Simulation summary

An As_Si center in YSi2 (P6/mmm) (1 out of 24) was studied in GGA-PBEsol, where its ΔE_sub equals 0.15 eV.

Within HSE06, P substituting for S (site 1 of 2) in AuAgS4 (P2/c) (1 in 16) (remark: doubtful: it includes the strain energy of another functional's geometry) is found to have a ΔE_sub of 0.84 eV.

Within SOGGA, a Li_Mo center in MoP2 (Cmc2_1) (1 out of 12) is found to have a ΔE_sub of 2.49 eV.

A Nb_Ta center in ZrTaS2Te2 (P3m1) (1 out of 4) was studied in r2SCAN+rVV10, where its ΔE_sub equals -0.28 eV.

Within SevenNet-0 (machine-learned potential), a Pt_Au center in Nb2Ru2Au (P4/mbm) (1 out of 6) is found to have a ΔE_sub of -0.57 eV.

Within MACE-MPA-0 (machine-learned potential), Mn substituting for Ti in ZrTiMoCu (F-43m) (1 in 8) is found to have a ΔE_sub of 0.96 eV.

Within GGA-PBEsol, a Pd_Hg center in Cu2HgSnTe4 (I-42m) (1 out of 4) (remark: doubtful: it includes the strain energy of another functional's geometry) is found to have a ΔE_sub of 0.44 eV.

Within r²SCAN, Ga substituting for Zn in BaLaZn2Si2 (P-3m1) (1 in 8) is found to have a ΔE_sub of -0.35 eV.

Within PET-OMat-S (machine-learned potential), an Au_Sn center in SnAl4O7 (Pmn2_1) (1 out of 4) is found to have a ΔE_sub of 3.64 eV.

Within HSE06, a Ni_Cu center in Ba2Cu2Cd2S5 (C2/m) (1 out of 6) (remark: doubtful: it includes the strain energy of another functional's geometry) is found to have a ΔE_sub of -0.15 eV.

A W_Ti center in Ti3Al (P6_3/mmc) (1 out of 18) was studied in PET-MAD-S 1.6 (machine-learned potential), where its ΔE_sub equals 0.59 eV.

An Al_Ga center in CaRh2GaSi (I4mm) (1 out of 5) was studied in r²SCAN, where its ΔE_sub equals -0.07 eV.

Within r²SCAN, a Si_O center in cubic SrTiO3 (1 out of 24) is found to have a ΔE_sub of 11.82 eV.

An Ag_Au center (next to 12 Pd) in Pd8Au3 (C2/m) (1 out of 9) was studied in HSE06 (remark: doubtful: the cells may differ in a second way, such as a distortion that only some of them made, so their differences needn't come from the stated change), where its ΔE_sub equals 0.04 eV.

A Ta_Sc center (4-fold site) in Sc5Si2Sb (Fmmm) (1 out of 20) was studied in HSE06, where its ΔE_sub equals 0.47 eV.

A Cu_Pd center (site 2 of 3) in Ba2Pd4As3Bi (C222) (1 out of 12) was studied in r2SCAN+SOC (remark: doubtful: it includes the strain energy of another functional's geometry), where its ΔE_sub equals 0.54 eV.

Within HSE06, a Te_As center (site 1 of 3) in Al5NAs3Sb (Cm) (1 out of 18) (remark: doubtful: it includes the strain energy of another functional's geometry) is found to have a ΔE_sub of 0.54 eV.

Vanadium on the indium site in Nb3In (Pm-3n) (1 out of 8) was studied in r²SCAN, where its ΔE_sub equals -0.22 eV.

A N_C center (site 3 of 3) in TaNbW2C3 (R3m) (1 out of 12) was studied in PET-OMAD-S (machine-learned potential), where its ΔE_sub equals -1.11 eV.

Within vdW-DF2, a Te_Cl center in trigonal Na3InCl6 (1 out of 24) (remark: doubtful: it includes the strain energy of another functional's geometry) is found to have a ΔE_sub of 3.10 eV.

In substituting for Al (site 1 of 3) in Ni4AuAl3 (P4/mmm) (1 in 12) was studied in r2SCAN+SOC, where its ΔE_sub equals 1.78 eV.

Within GGA-PBEsol, a Mo_Nb center in wolframite-type ScNbO4 (P2/c) (1 out of 4) is found to have a ΔE_sub of 3.28 eV.

Within HSE06, a Pb_Ta center (site 1 of 2) in HfTa2MoC3 (R3m) (1 out of 8) is found to have a ΔE_sub of 3.64 eV.

Within r²SCAN, Lu substituting for W in WAl5 (P6322) (1 in 8) (remark: doubtful) is found to have a ΔE_sub of 1.02 eV.